First-principles data

MEAM (force field) run on fcc Cu(001) slab, 5.4 Å film finished: surface energy σ = 1.37 J/m^2; vs expt.: Cu (fcc, Fm-3m): mean surface energy = 1.7 J/m²
revPBE run on ZrGe₂Si₃N₈ [No. 166] finished: electron band mass = 0.23 m_0
PET-MAD-S 1.6+D3(BJ) (machine-learned potential) run on NbMoReS6 [Cm] finished: Hill-averaged shear modulus G_H = 33.43 GPa, Young's modulus (Voigt–Reuss–Hill average) = 82.47 GPa, Voigt-Reuss-Hill Poisson ratio ν_VRH = 0.234
r2SCAN run on NiCuSi [No. 216], neutral Cu vacancy (VCu), 24-atom cell finished: DOS within ~0.4 eV of E_F = 0.436 states/eV per atom
PBEsol run on Fe [No. 225] (remark: doubtful) finished: DOS within ~0.2 eV of E_F = 1.602 states/eV per atom, ⟨v_F⟩ = 3.781 10⁵ m/s
PBEsol run on TiNbO₄(010) slab [No. 65], 6.8 Å film finished: DOS within ~0.2 eV of E_F = 0.681 states/eV per atom
PBEsol run on ordered W₀.₇₅Mo₀.₂₅ [No. 65] (remark: doubtful) finished: ⟨v_F⟩ = 7.444 10⁵ m/s
vdW-DF-cx run on Ti3Co2NiGe3 [Amm2] finished: DOS within ~0.4 eV of E_F = 0.839 states/eV per atom, maximum local spin moment = 0.010 μB
HSE06@PBE run on AlGa2PAs2 [Imm2], (100) surface, 6.0 Å film finished: calculated bandgap energy = 1.04 eV
PBE run on BiSbSeS₂, 2D slab finished: electron affinity = 5.15 eV
PBEsol run on Sn₂SiGe₃N₈ [No. 6] finished: Hill-averaged shear modulus G_H = 59.13 GPa, Young's modulus (Voigt–Reuss–Hill average) = 152.8 GPa, highest zone-center phonon frequency of the computed cell = 913.2 cm⁻¹, excess enthalpy over a mechanical mixture of Pm SnGe₂N₄ and Pm SnSi₂N₄ = 11.07 meV per atom, Voigt-Reuss-Hill Poisson ratio ν_VRH = 0.292, empirically estimated Vickers hardness = 8.929 GPa
LDA run on cubic SrF₂(110) slab, 6.0 Å film finished: electron affinity = 1.11 eV
LDA run on InAl₂BSb₄(11-20) slab [No. 160], 6.3 Å film (remark: doubtful) finished: DOS within ~0.2 eV of E_F = 0.170 states/eV per atom
PBEsol+D3(BJ) run on AlBN₂(11-20) slab [No. 156], 4.3 Å film finished: electron affinity = 3.09 eV
SevenNet-0 (machine-learned potential) run on Hf2Pd [I4/mmm], neutral Hf vacancy, 27-atom cell, Hf-rich finished: E_f = 2.48 eV
PBE run on ScGeSi [No. 22] finished: average volume per atom = 18.8 Å³ per atom